DFT-PBEsol gives ZnHgIn8Sb8Se2 [Cm] an average distance from Hg to its 4 nearest neighbors of 2.827 Å and an average distance from Zn to its 4 nearest neighbors of 2.622 Å.
DFT-r2SCAN predicts that Cd$_{2}$Zn$_{3}$HgS$_{3}$Se$_{3}$ [#8] has an average distance from Hg to its 4 nearest neighbors of 2.602 Å and an average distance from Zn to its 4 nearest neighbors of 2.416 Å.